Compound  Space group  Functional  Remark  Result
YIF8  P-1  r²SCAN+rVV10  -  formation energy per atom -2.8 eV atom⁻¹
In<sub>2</sub>SnTe  R3m  r²SCAN+rVV10  -  formation energy per atom -0.2 eV atom⁻¹
sodium manganese dioxide (NaMnO<sub>2</sub>)  I4<sub>1</sub>/amd  a study of an altermagnet's splitting in HSE06 (with r²SCAN+U's k-mesh correction)  from a coarse k-mesh  average altermagnetic splitting ⟨ΔE⟩ from HSE06 0.081 eV
ordered In<sub>0.5</sub>Ga<sub>1.5</sub>S<sub>3</sub>  C2/m  r²SCAN+rVV10  -  net magnetic moment μ 0.0 Bohr magnetons per atom
CaTi<sub>2</sub>O<sub>4</sub>  Pmmn  r²SCAN+U  -  volumetric mass density 3.79 g/cm^3; signed distance to the hull of all other phases (positive above) 55 meV atom⁻¹
Zn<sub>2</sub>MoO<sub>5</sub>  C2  r2SCAN  -  net magnetic moment μ 0.0 Bohr magnetons per atom
Sc<sub>3</sub>B<sub>4</sub>C  C2/m  r2SCAN  -  formation energy per atom -0.8 eV atom⁻¹
SrMn<sub>2</sub>PtTe<sub>6</sub>  P1  r2SCAN  -  volumetric mass density 6.12 g/cm^3; signed distance to the hull of all other phases (positive above) 67 meV atom⁻¹; cohesive energy per atom 3.47 eV atom⁻¹; N(E<sub>F</sub>) 0.15 per eV per atom